Simulation summary

Task: estimate the AM05 result for hexagonal Ti6SnBi2 (space group P-62m, No. 189) (remark: doubtful: the average over energy may be far from the value at the Fermi level itself, and can even change the other way).
Answer: density of states N(E) averaged over approximately EF ± 0.2 eV 0.781 states/eV per atom

Task: estimate the MACE-MPA-0 (machine-learned potential) result for orthorhombic LuMnAl (space group Imma, No. 74) (remark: without LO-TO splitting).
Answer: maximum zone-center phonon frequency (no LO-TO splitting) 286 cm^-1

Task: estimate the PBEsol+D3 result for ilmenite-type ZnSnO3 (space group R-3).
Answer: electron effective mass m* 0.18 m_e

Task: estimate the r2SCAN meta-GGA result for Hg2TlAlCl4 (space group Cm).
Answer: directionally averaged hole effective mass (harmonic mean) 0.267 m_e